Relaxed structures from a DFT study of P on N's site next to a vacancy of N in GaN (P63mc)

They can include metastable forms and reference structures, such as a clean host or a free molecule. Learned potentials proposed many of the starting structures, and made any amorphous part.

A periodic cell (Ga78N76P, charge -1), relaxed in HSE06:
155
Lattice="11.1438 -2.7574 5.1846 -1.592 -8.2721 10.3692 6.3679 -5.5148 -10.3692" pbc="T T T"
N 7.955 -6.412 -8.438
Ga 6.382 -7.323 -7.757
N 4.763 -4.602 -5.853
N 6.421 -7.306 -5.803
N 9.498 -7.315 -5.8
N 12.695 -7.339 -5.8
Ga 6.392 -9.153 -5.173
Ga 9.536 -9.164 -5.165
Ga 4.829 -6.427 -5.147
Ga 11.085 -6.426 -5.143
Ga 7.96 -6.238 -5.138
N 6.314 -3.611 -3.351
N 6.361 -9.265 -3.236
N 9.568 -9.269 -3.229
N 12.736 -9.191 -3.222
N 15.92 -9.194 -3.236
N 4.927 -6.468 -3.189
N 10.992 -6.468 -3.186
Ga 7.961 -4.701 -3.161
N 3.198 -3.698 -3.235
Ga 4.774 -10.127 -2.6
Ga 7.963 -10.147 -2.599
Ga 11.157 -10.13 -2.588
Ga 14.334 -10.099 -2.576
Ga 12.65 -7.351 -2.584
Ga 15.88 -7.357 -2.613
Ga 4.825 -4.607 -2.606
Ga 6.634 -7.445 -2.509
Ga 9.29 -7.45 -2.506
P 7.961 -4.689 -0.864
N 6.355 -12.87 -0.647
N 4.748 -10.141 -0.65
N 7.966 -10.127 -0.639
N 11.188 -10.149 -0.632
N 14.364 -10.1 -0.618
N 3.186 -7.354 -0.635
N 6.315 -7.45 -0.552
N 12.737 -7.36 -0.632
N 4.702 -4.596 -0.64
N 11.219 -4.602 -0.643
N 3.173 -1.838 -0.646
N 9.608 -7.456 -0.548
Ga 4.74 -11.965 -0.026
Ga 7.963 -11.955 -0.026
Ga 11.166 -11.974 -0.002
Ga 14.343 -11.942 0.004
Ga 6.341 -9.265 0.014
Ga 9.595 -9.269 0.025
Ga 12.761 -9.196 0.01
Ga 4.78 -6.439 0.011
Ga 11.145 -6.446 0.011
Ga 14.33 -6.442 -0.006
Ga 3.142 -3.673 0.006
Ga 6.22 -3.604 0.035
Ga 1.584 -0.919 -0.012
Ga 7.963 -6.684 0.112
N 4.724 -11.936 1.912
N 7.982 -11.934 1.912
N 3.166 -9.183 1.943
N 9.535 -14.707 1.951
N 11.157 -11.959 1.95
N 14.336 -11.951 1.957
N 6.364 -9.21 1.961
N 9.586 -9.214 1.976
N 12.786 -9.204 1.967
N 7.962 -6.482 2.035
N 1.586 -6.428 1.955
N 4.768 -6.425 1.973
N 11.156 -6.441 1.971
N 3.17 -3.659 1.964
N 6.342 -3.664 1.98
N 9.567 -3.681 1.971
Ga 6.356 -12.821 2.497
Ga 9.556 -12.87 2.575
Ga 12.745 -12.871 2.591
Ga 4.758 -10.104 2.57
Ga 7.971 -10.104 2.579
Ga 11.182 -10.125 2.602
Ga 14.415 -10.109 2.598
Ga 6.345 -7.371 2.618
Ga 9.579 -7.375 2.622
Ga 12.753 -7.362 2.597
Ga 3.174 -7.348 2.594
Ga 1.585 -4.589 2.602
Ga 4.754 -4.59 2.614
Ga 7.952 -4.606 2.567
Ga 11.156 -4.608 2.601
Ga 3.157 -1.816 2.613
Ga 6.347 -1.825 2.616
N 6.366 -12.708 4.385
N 14.291 -15.636 4.543
N 9.56 -12.872 4.521
N 12.73 -12.871 4.544
N 1.62 -10.114 4.541
N 4.768 -10.05 4.507
N 7.978 -10.047 4.517
N 3.179 -7.336 4.546
N 1.594 -4.586 4.548
N 7.946 -4.59 4.535
N 11.137 -4.593 4.549
N 11.151 -10.114 4.554
N 12.71 -7.355 4.552
N 6.356 -7.34 4.565
N 9.558 -7.34 4.57
N 4.761 -4.579 4.56
Ga 4.74 -11.89 5.083
Ga 7.99 -11.888 5.088
Ga 12.704 -14.705 5.19
Ga 11.138 -11.955 5.187
Ga 14.32 -11.949 5.176
Ga 3.188 -9.172 5.183
Ga 6.37 -9.181 5.178
Ga 9.567 -9.176 5.193
Ga 12.74 -9.194 5.185
Ga 1.594 -6.42 5.185
Ga 4.767 -6.42 5.194
Ga 7.954 -6.425 5.183
Ga 11.139 -6.423 5.201
Ga 6.358 -3.67 5.191
Ga 9.538 -3.685 5.18
N 8.016 -11.88 7.021
N 12.677 -14.711 7.14
N 11.129 -11.961 7.139
N 3.183 -9.188 7.133
N 6.375 -9.189 7.134
N 9.564 -9.167 7.144
N 1.59 -6.466 7.136
N 4.787 -6.452 7.144
N 7.963 -6.421 7.143
N 11.15 -6.407 7.152
Ga 9.504 -12.879 7.763
Ga 12.722 -12.871 7.773
Ga 1.606 -10.127 7.767
Ga 4.781 -10.114 7.761
Ga 7.967 -10.109 7.762
Ga 11.138 -10.116 7.774
Ga -0.004 -7.369 7.767
Ga 3.19 -7.361 7.77
Ga 6.38 -7.359 7.776
Ga 9.56 -7.333 7.78
N 4.744 -10.064 9.724
N 8.002 -10.062 9.725
N 11.155 -10.106 9.73
N 6.392 -7.365 9.732
N 3.188 -7.347 9.722
N 9.577 -7.318 9.731
Ga 8.112 -11.878 10.397
Ga 11.188 -11.95 10.364
Ga 3.159 -9.171 10.366
Ga 6.373 -9.205 10.366
Ga 9.58 -9.152 10.366
N 11.152 -11.965 12.321
N 6.356 -9.2 12.325
N 9.542 -9.213 12.32
Ga 7.947 -10.116 12.964

A periodic cell (Ga78N76P, charge +2, net moment 1 μB), relaxed in HSE06:
155
Lattice="11.1438 -2.7574 5.1846 -1.592 -8.2721 10.3692 6.3679 -5.5148 -10.3692" pbc="T T T"
N 7.96 -6.437 -8.413
Ga 6.358 -7.353 -7.794
N 9.561 -7.367 -5.847
N 12.741 -7.352 -5.806
N 6.356 -7.345 -5.849
N 4.746 -4.594 -5.844
Ga 7.959 -6.461 -5.256
Ga 6.378 -9.166 -5.187
Ga 11.138 -6.458 -5.229
Ga 4.779 -6.427 -5.189
N 7.959 -6.479 -3.318
N 6.33 -3.654 -3.31
N 6.371 -9.191 -3.234
N 9.554 -9.2 -3.23
N 12.733 -9.187 -3.23
N 15.911 -9.193 -3.242
N 4.782 -6.428 -3.232
N 11.128 -6.439 -3.222
N 3.18 -3.674 -3.228
Ga 7.95 -4.599 -2.899
Ga 4.779 -10.094 -2.589
Ga 7.957 -10.112 -2.596
Ga 11.148 -10.119 -2.597
Ga 14.327 -10.111 -2.598
Ga 6.371 -7.355 -2.602
Ga 9.524 -7.369 -2.608
Ga 12.737 -7.358 -2.603
Ga 15.907 -7.361 -2.608
Ga 4.785 -4.594 -2.598
P 8.088 -4.625 -0.68
N 6.359 -12.875 -0.628
N 4.755 -10.132 -0.64
N 7.947 -10.132 -0.64
N 11.168 -10.138 -0.642
N 14.336 -10.105 -0.644
N 9.566 -7.456 -0.646
N 6.34 -7.416 -0.644
N 3.188 -7.348 -0.637
N 12.728 -7.345 -0.641
N 4.75 -4.59 -0.64
N 3.181 -1.837 -0.631
Ga 4.767 -11.955 0.014
Ga 7.951 -11.961 0.005
Ga 11.156 -11.969 -0.001
Ga 14.335 -11.94 -0.001
Ga 9.561 -9.295 0.001
Ga 3.185 -9.186 -0.002
Ga 6.338 -9.238 -0.003
Ga 12.753 -9.229 0.002
Ga 4.783 -6.434 0.005
Ga 14.325 -6.433 0.013
Ga 3.16 -3.679 0.005
Ga 1.59 -0.922 0.011
Ga 7.948 -6.688 0.107
Ga 11.121 -6.697 0.098
Ga 6.228 -3.572 0.08
N 6.358 -9.196 1.946
N 9.562 -9.2 1.949
N 9.556 -14.704 1.956
N 11.151 -11.952 1.955
N 4.766 -11.95 1.96
N 7.96 -11.949 1.961
N 14.332 -11.942 1.952
N 3.174 -9.188 1.953
N 12.739 -9.188 1.95
N 7.958 -6.485 2.023
N 1.592 -6.432 1.956
N 4.778 -6.434 1.959
N 11.137 -6.436 1.97
N 3.183 -3.683 1.952
N 6.347 -3.662 2.006
N 9.601 -3.642 2.044
Ga 6.359 -12.871 2.575
Ga 9.559 -12.868 2.578
Ga 12.746 -12.863 2.586
Ga 4.768 -10.107 2.579
Ga 7.953 -10.101 2.571
Ga 11.152 -10.115 2.59
Ga 14.338 -10.107 2.595
Ga 6.341 -7.373 2.628
Ga 9.544 -7.384 2.646
Ga 12.758 -7.364 2.613
Ga 3.183 -7.35 2.591
Ga 1.591 -4.591 2.594
Ga 4.762 -4.604 2.617
Ga 7.955 -4.607 2.579
Ga 11.168 -4.601 2.639
Ga 3.188 -1.846 2.572
Ga 6.372 -1.823 2.615
N 6.357 -12.865 4.533
N 9.565 -12.871 4.549
N 12.743 -12.868 4.543
N 1.571 -10.108 4.546
N 4.768 -10.094 4.527
N 7.959 -10.077 4.516
N 11.148 -10.102 4.543
N 3.181 -7.35 4.546
N 12.724 -7.355 4.548
N 1.593 -4.586 4.546
N 7.96 -4.601 4.534
N 14.319 -15.621 4.577
N 6.358 -7.358 4.568
N 9.556 -7.355 4.572
N 4.774 -4.603 4.562
N 11.149 -4.605 4.565
Ga 4.739 -11.933 5.12
Ga 7.957 -11.912 5.067
Ga 11.171 -11.933 5.137
Ga 12.732 -14.698 5.197
Ga 3.201 -9.178 5.189
Ga 6.363 -9.191 5.189
Ga 9.555 -9.191 5.189
Ga 12.743 -9.191 5.188
Ga 1.62 -6.405 5.191
Ga 4.775 -6.436 5.199
Ga 7.953 -6.434 5.188
Ga 11.143 -6.44 5.203
Ga 3.188 -3.682 5.186
Ga 6.371 -3.685 5.181
Ga 9.544 -3.683 5.18
N 7.975 -11.898 7.027
N 12.72 -14.698 7.147
N 11.153 -11.935 7.137
N 3.182 -9.189 7.137
N 6.37 -9.199 7.145
N 9.557 -9.183 7.139
N 1.591 -6.437 7.138
N 4.775 -6.441 7.147
N 7.956 -6.433 7.139
N 11.146 -6.435 7.142
Ga 9.538 -12.852 7.427
Ga 12.742 -12.869 7.772
Ga 1.615 -10.119 7.796
Ga 4.776 -10.113 7.772
Ga 7.969 -10.091 7.768
Ga 11.145 -10.085 7.769
Ga 3.185 -7.351 7.782
Ga 6.37 -7.355 7.778
Ga 0 -7.328 7.801
Ga 9.552 -7.338 7.773
N 4.755 -10.059 9.73
N 11.149 -10.088 9.728
N 8.026 -10.025 9.729
N 6.382 -7.356 9.732
N 3.178 -7.338 9.733
N 9.569 -7.312 9.724
Ga 11.278 -11.846 10.44
Ga 3.166 -9.16 10.373
Ga 6.366 -9.179 10.378
Ga 9.592 -9.108 10.386
Ga 8.153 -11.734 10.532
N 11.151 -11.946 12.341
N 6.376 -9.194 12.33
N 9.56 -9.178 12.331
Ga 7.97 -10.062 13.018

A periodic cell (Ga78N76P, charge +3), relaxed in HSE06:
155
Lattice="11.1438 -2.7574 5.1846 -1.592 -8.2721 10.3692 6.3679 -5.5148 -10.3692" pbc="T T T"
N 7.959 -6.447 -8.414
Ga 6.352 -7.358 -7.806
N 6.347 -7.359 -5.861
N 4.745 -4.609 -5.86
N 9.573 -7.365 -5.846
N 12.732 -7.348 -5.807
Ga 7.957 -6.506 -5.285
Ga 6.383 -9.18 -5.19
Ga 4.769 -6.438 -5.202
Ga 11.14 -6.448 -5.196
N 15.907 -9.2 -3.25
N 7.94 -6.547 -3.347
N 6.255 -3.635 -3.347
N 6.365 -9.221 -3.238
N 9.554 -9.195 -3.231
N 12.735 -9.209 -3.245
N 4.777 -6.431 -3.24
N 11.123 -6.432 -3.23
N 3.147 -3.665 -3.245
Ga 7.608 -4.796 -2.865
Ga 4.771 -10.112 -2.58
Ga 7.964 -10.117 -2.585
Ga 11.141 -10.114 -2.596
Ga 14.328 -10.118 -2.595
Ga 6.321 -7.418 -2.598
Ga 9.539 -7.378 -2.581
Ga 12.76 -7.407 -2.59
Ga 15.895 -7.37 -2.62
Ga 4.689 -4.601 -2.599
N 6.342 -7.401 -0.652
N 4.716 -4.587 -0.651
P 8.061 -4.538 -0.749
N 6.366 -12.864 -0.606
N 4.759 -10.124 -0.635
N 7.959 -10.115 -0.623
N 11.167 -10.132 -0.647
N 14.327 -10.114 -0.645
N 9.59 -7.417 -0.641
N 12.728 -7.356 -0.645
N 3.184 -7.347 -0.644
N 11.277 -4.595 -0.59
N 3.178 -1.838 -0.631
Ga 4.76 -11.951 0
Ga 11.158 -11.953 -0.006
Ga 7.953 -11.943 0.014
Ga 14.333 -11.942 0.003
Ga 6.344 -9.224 -0.008
Ga 9.584 -9.243 -0.005
Ga 12.742 -9.2 -0.001
Ga 11.143 -6.47 0.043
Ga 4.774 -6.43 -0.001
Ga 14.317 -6.435 -0.01
Ga 3.135 -3.677 0.003
Ga 1.587 -0.924 -0.002
Ga 7.968 -6.647 0.057
Ga 6.188 -3.564 0.057
N 9.557 -14.713 1.948
N 11.162 -11.947 1.95
N 3.197 -9.174 1.94
N 6.365 -9.18 1.944
N 4.779 -6.427 1.95
N 3.182 -3.682 1.95
N 4.754 -11.943 1.958
N 7.958 -11.947 2.019
N 14.333 -11.949 1.954
N 9.571 -9.189 1.951
N 12.736 -9.191 1.95
N 7.96 -6.461 1.979
N 1.591 -6.434 1.955
N 11.134 -6.429 1.971
N 6.349 -3.663 1.98
N 9.602 -3.65 1.996
Ga 6.322 -12.892 2.525
Ga 9.599 -12.889 2.536
Ga 7.965 -10.055 2.534
Ga 12.749 -12.862 2.6
Ga 4.781 -10.095 2.571
Ga 11.157 -10.112 2.593
Ga 14.321 -10.112 2.59
Ga 9.559 -7.357 2.615
Ga 12.72 -7.359 2.596
Ga 3.19 -7.34 2.592
Ga 6.352 -7.347 2.608
Ga 1.599 -4.596 2.596
Ga 4.765 -4.6 2.607
Ga 7.969 -4.593 2.557
Ga 11.174 -4.598 2.627
Ga 3.194 -1.852 2.572
Ga 6.37 -1.833 2.617
N 9.57 -12.878 4.544
N 1.64 -10.109 4.541
N 4.79 -10.088 4.521
N 7.965 -10.089 4.541
N 12.712 -7.361 4.542
N 3.193 -7.346 4.544
N 1.6 -4.587 4.546
N 7.96 -4.6 4.517
N 14.317 -15.623 4.566
N 6.336 -12.883 4.559
N 12.732 -12.863 4.551
N 11.144 -10.114 4.551
N 6.367 -7.358 4.558
N 9.547 -7.361 4.56
N 4.779 -4.6 4.552
N 11.145 -4.6 4.562
Ga 7.956 -11.95 4.675
Ga 4.703 -11.917 5.084
Ga 12.73 -14.7 5.186
Ga 11.16 -11.938 5.174
Ga 14.327 -11.938 5.173
Ga 3.21 -9.172 5.189
Ga 6.364 -9.185 5.172
Ga 9.572 -9.187 5.176
Ga 12.741 -9.19 5.185
Ga 1.622 -6.415 5.197
Ga 4.777 -6.432 5.185
Ga 7.958 -6.429 5.174
Ga 11.138 -6.438 5.181
Ga 3.193 -3.686 5.185
Ga 6.374 -3.686 5.167
Ga 9.542 -3.683 5.169
N 12.715 -14.697 7.139
N 11.156 -11.933 7.137
N 3.19 -9.184 7.141
N 6.365 -9.211 7.139
N 9.571 -9.197 7.137
N 1.597 -6.432 7.148
N 4.765 -6.437 7.138
N 7.959 -6.446 7.134
N 11.157 -6.437 7.127
Ga 12.807 -12.868 7.779
Ga 1.602 -10.109 7.79
Ga 4.755 -10.107 7.79
Ga 11.171 -10.097 7.811
Ga 0.015 -7.342 7.809
Ga 3.177 -7.348 7.789
Ga 6.345 -7.305 7.783
Ga 9.58 -7.297 7.778
Ga 9.903 -13.058 7.933
Ga 7.972 -9.72 7.936
N 4.745 -10.045 9.729
N 6.38 -7.362 9.728
N 3.174 -7.327 9.747
N 9.569 -7.323 9.723
N 11.169 -10.097 9.752
N 8.027 -10.005 9.781
Ga 11.261 -11.915 10.425
Ga 3.152 -9.155 10.365
Ga 6.344 -9.176 10.417
Ga 9.637 -9.113 10.425
Ga 8.235 -11.795 10.468
N 6.37 -9.192 12.347
N 11.164 -11.935 12.353
N 9.566 -9.188 12.352
Ga 7.969 -10.088 12.999

A periodic cell (Ga78N76P, charge +2, net moment 1 μB), relaxed in HSE06:
155
Lattice="11.1438 -2.7574 5.1846 -1.592 -8.2721 10.3692 6.3679 -5.5148 -10.3692" pbc="T T T"
N 7.959 -6.44 -8.413
Ga 6.354 -7.357 -7.805
N 6.35 -7.358 -5.859
N 4.75 -4.608 -5.858
N 9.571 -7.365 -5.847
N 12.732 -7.346 -5.808
Ga 7.957 -6.496 -5.273
Ga 6.38 -9.179 -5.19
Ga 4.772 -6.437 -5.199
Ga 11.139 -6.446 -5.192
N 7.958 -6.502 -3.338
N 6.305 -3.643 -3.338
N 6.371 -9.198 -3.238
N 9.556 -9.195 -3.233
N 12.734 -9.199 -3.241
N 15.908 -9.199 -3.25
N 4.781 -6.43 -3.24
N 11.127 -6.432 -3.229
N 3.172 -3.67 -3.241
Ga 7.842 -4.662 -2.925
Ga 4.778 -10.103 -2.587
Ga 7.962 -10.112 -2.591
Ga 11.144 -10.115 -2.595
Ga 14.326 -10.114 -2.596
Ga 6.352 -7.372 -2.601
Ga 9.539 -7.371 -2.589
Ga 12.751 -7.384 -2.588
Ga 15.902 -7.366 -2.619
Ga 4.746 -4.598 -2.603
N 4.713 -4.588 -0.651
P 8.03 -4.556 -0.731
N 6.363 -12.867 -0.623
N 4.759 -10.126 -0.638
N 7.958 -10.114 -0.634
N 11.166 -10.134 -0.644
N 14.328 -10.112 -0.644
N 6.341 -7.406 -0.65
N 9.59 -7.422 -0.642
N 12.731 -7.355 -0.642
N 3.185 -7.348 -0.644
N 11.253 -4.59 -0.613
N 3.177 -1.834 -0.634
Ga 4.765 -11.954 0.001
Ga 11.154 -11.957 -0.002
Ga 7.951 -11.943 0.001
Ga 14.332 -11.943 0.002
Ga 6.346 -9.228 -0.007
Ga 9.579 -9.245 -0.001
Ga 12.741 -9.198 -0.002
Ga 11.143 -6.458 0.025
Ga 4.778 -6.43 -0.003
Ga 14.322 -6.436 -0.007
Ga 3.135 -3.676 -0.003
Ga 1.587 -0.92 0
Ga 7.967 -6.652 0.06
Ga 6.183 -3.562 0.06
N 3.187 -9.18 1.941
N 6.368 -9.19 1.949
N 3.179 -3.682 1.947
N 9.553 -14.702 1.953
N 11.151 -11.951 1.955
N 4.763 -11.947 1.958
N 7.957 -11.947 1.975
N 14.332 -11.947 1.953
N 9.562 -9.198 1.956
N 12.738 -9.192 1.95
N 7.962 -6.465 1.986
N 1.592 -6.434 1.951
N 4.781 -6.431 1.951
N 11.139 -6.431 1.963
N 6.344 -3.659 1.986
N 9.601 -3.65 2.01
Ga 6.349 -12.877 2.547
Ga 9.567 -12.872 2.562
Ga 12.744 -12.863 2.594
Ga 4.776 -10.1 2.571
Ga 7.962 -10.091 2.56
Ga 11.155 -10.113 2.591
Ga 14.329 -10.108 2.589
Ga 6.355 -7.356 2.609
Ga 9.563 -7.363 2.613
Ga 12.733 -7.357 2.589
Ga 3.189 -7.344 2.588
Ga 1.594 -4.595 2.594
Ga 4.763 -4.601 2.608
Ga 7.966 -4.593 2.559
Ga 11.174 -4.601 2.626
Ga 3.192 -1.848 2.572
Ga 6.367 -1.824 2.615
N 6.343 -12.88 4.548
N 12.731 -12.864 4.547
N 1.633 -10.11 4.539
N 4.786 -10.09 4.52
N 11.145 -10.113 4.548
N 12.711 -7.36 4.538
N 3.192 -7.346 4.542
N 1.598 -4.588 4.544
N 7.957 -4.6 4.521
N 14.318 -15.621 4.566
N 9.556 -12.871 4.554
N 7.963 -10.104 4.552
N 6.366 -7.36 4.558
N 9.547 -7.362 4.558
N 4.778 -4.601 4.553
N 11.146 -4.602 4.563
Ga 7.951 -11.953 4.946
Ga 4.713 -11.922 5.096
Ga 12.73 -14.699 5.188
Ga 11.155 -11.94 5.174
Ga 14.326 -11.941 5.173
Ga 3.205 -9.176 5.184
Ga 6.363 -9.189 5.177
Ga 9.568 -9.191 5.178
Ga 12.741 -9.191 5.181
Ga 1.616 -6.418 5.191
Ga 4.778 -6.434 5.187
Ga 7.957 -6.43 5.175
Ga 11.136 -6.44 5.184
Ga 3.191 -3.684 5.184
Ga 6.372 -3.682 5.171
Ga 9.542 -3.683 5.169
N 12.72 -14.699 7.138
N 11.148 -11.936 7.134
N 3.189 -9.184 7.136
N 6.367 -9.207 7.14
N 9.565 -9.2 7.136
N 1.596 -6.431 7.141
N 4.773 -6.439 7.139
N 7.958 -6.442 7.134
N 11.148 -6.441 7.13
Ga 12.778 -12.87 7.778
Ga 1.603 -10.11 7.784
Ga 4.759 -10.111 7.781
Ga 11.166 -10.1 7.797
Ga 0.011 -7.345 7.793
Ga 3.181 -7.348 7.782
Ga 6.357 -7.326 7.784
Ga 9.564 -7.318 7.778
Ga 9.757 -12.977 7.869
Ga 7.969 -9.886 7.871
N 11.166 -10.099 9.742
N 4.74 -10.044 9.727
N 6.378 -7.361 9.732
N 3.174 -7.327 9.735
N 9.567 -7.325 9.724
N 8.021 -10.027 9.757
Ga 11.239 -11.925 10.402
Ga 6.353 -9.184 10.398
Ga 3.152 -9.149 10.367
Ga 9.619 -9.125 10.402
Ga 8.203 -11.813 10.474
N 11.161 -11.941 12.339
N 6.372 -9.193 12.337
N 9.565 -9.183 12.339
Ga 7.97 -10.084 12.997

A periodic cell (Ga78N76P, charge +1), relaxed in HSE06:
155
Lattice="11.1438 -2.7574 5.1846 -1.592 -8.2721 10.3692 6.3679 -5.5148 -10.3692" pbc="T T T"
N 7.962 -6.434 -8.411
Ga 6.359 -7.352 -7.795
N 9.565 -7.362 -5.84
N 6.357 -7.345 -5.848
N 12.736 -7.346 -5.803
N 4.749 -4.594 -5.845
Ga 7.96 -6.456 -5.251
Ga 6.378 -9.171 -5.188
Ga 4.777 -6.427 -5.19
Ga 11.139 -6.439 -5.207
N 7.96 -6.477 -3.314
N 6.332 -3.655 -3.308
N 6.371 -9.19 -3.235
N 9.557 -9.195 -3.228
N 12.734 -9.186 -3.233
N 15.911 -9.193 -3.243
N 4.782 -6.428 -3.233
N 11.132 -6.424 -3.211
N 3.181 -3.674 -3.231
Ga 7.951 -4.6 -2.868
Ga 4.78 -10.102 -2.593
Ga 7.959 -10.111 -2.596
Ga 11.149 -10.118 -2.597
Ga 14.326 -10.111 -2.597
Ga 6.371 -7.354 -2.602
Ga 9.531 -7.361 -2.601
Ga 12.738 -7.354 -2.6
Ga 15.908 -7.359 -2.609
Ga 4.782 -4.59 -2.597
P 8.079 -4.584 -0.652
N 6.363 -12.871 -0.635
N 4.757 -10.131 -0.641
N 7.955 -10.118 -0.639
N 11.169 -10.137 -0.643
N 14.33 -10.104 -0.642
N 6.339 -7.414 -0.644
N 9.581 -7.428 -0.641
N 3.187 -7.349 -0.638
N 12.725 -7.34 -0.641
N 4.739 -4.587 -0.639
N 3.18 -1.834 -0.635
Ga 4.767 -11.959 0.002
Ga 7.953 -11.951 -0.001
Ga 11.162 -11.972 -0.005
Ga 14.332 -11.943 -0.002
Ga 9.573 -9.266 0.001
Ga 6.341 -9.234 -0.003
Ga 12.744 -9.209 0.001
Ga 4.782 -6.431 0.004
Ga 14.323 -6.425 0.005
Ga 3.154 -3.675 0.002
Ga 1.593 -0.917 0.009
Ga 7.95 -6.662 0.09
Ga 11.131 -6.56 0.06
Ga 6.223 -3.57 0.08
N 6.358 -9.197 1.947
N 9.554 -14.702 1.952
N 4.767 -11.95 1.954
N 11.153 -11.953 1.95
N 7.96 -11.946 1.955
N 14.332 -11.943 1.952
N 3.172 -9.188 1.951
N 9.563 -9.2 1.951
N 12.739 -9.189 1.951
N 7.958 -6.484 2.016
N 1.593 -6.431 1.954
N 4.778 -6.434 1.958
N 11.141 -6.431 1.967
N 3.18 -3.681 1.954
N 6.342 -3.659 2.011
N 9.617 -3.661 2.003
Ga 6.363 -12.866 2.577
Ga 9.559 -12.866 2.574
Ga 12.746 -12.871 2.584
Ga 4.766 -10.108 2.581
Ga 7.955 -10.101 2.574
Ga 11.153 -10.118 2.59
Ga 14.336 -10.108 2.593
Ga 6.346 -7.37 2.624
Ga 9.553 -7.377 2.631
Ga 12.751 -7.36 2.602
Ga 3.182 -7.35 2.591
Ga 1.591 -4.592 2.597
Ga 4.762 -4.603 2.618
Ga 7.972 -4.598 2.552
Ga 11.174 -4.597 2.645
Ga 3.19 -1.843 2.578
Ga 6.37 -1.821 2.615
N 6.361 -12.861 4.535
N 9.565 -12.87 4.535
N 12.739 -12.867 4.542
N 1.548 -10.102 4.548
N 4.757 -10.092 4.528
N 7.957 -10.084 4.521
N 11.146 -10.107 4.544
N 3.182 -7.35 4.545
N 12.72 -7.356 4.545
N 1.594 -4.59 4.549
N 7.961 -4.599 4.522
N 14.321 -15.626 4.558
N 6.358 -7.359 4.566
N 9.555 -7.355 4.565
N 4.773 -4.603 4.564
N 11.15 -4.604 4.576
Ga 4.742 -11.932 5.124
Ga 7.97 -11.921 5.092
Ga 12.736 -14.7 5.189
Ga 11.159 -11.941 5.154
Ga 14.326 -11.945 5.181
Ga 3.167 -9.181 5.185
Ga 6.358 -9.195 5.188
Ga 9.553 -9.191 5.188
Ga 12.739 -9.192 5.186
Ga 1.605 -6.426 5.189
Ga 4.772 -6.439 5.198
Ga 7.954 -6.432 5.179
Ga 11.141 -6.44 5.201
Ga 3.187 -3.681 5.189
Ga 6.373 -3.682 5.175
Ga 9.543 -3.682 5.175
N 7.987 -11.911 7.044
N 12.724 -14.698 7.141
N 11.15 -11.936 7.138
N 3.182 -9.188 7.135
N 6.372 -9.203 7.144
N 9.557 -9.184 7.136
N 1.595 -6.433 7.139
N 4.778 -6.441 7.147
N 7.956 -6.432 7.135
N 11.146 -6.435 7.143
Ga 9.545 -12.844 7.583
Ga 12.737 -12.868 7.779
Ga 1.602 -10.11 7.781
Ga 4.773 -10.113 7.772
Ga 7.971 -10.099 7.777
Ga 11.146 -10.088 7.779
Ga 3.184 -7.351 7.779
Ga 6.372 -7.36 7.779
Ga 0.004 -7.344 7.782
Ga 9.551 -7.342 7.772
N 4.749 -10.054 9.728
N 8.036 -10.064 9.731
N 11.154 -10.099 9.731
N 6.386 -7.371 9.733
N 3.178 -7.333 9.73
N 9.567 -7.315 9.723
Ga 8.332 -11.853 10.444
Ga 11.115 -11.931 10.381
Ga 3.166 -9.157 10.367
Ga 6.387 -9.215 10.373
Ga 9.592 -9.125 10.373
N 11.151 -11.948 12.333
N 6.377 -9.2 12.327
N 9.564 -9.18 12.324
Ga 7.975 -10.092 12.981
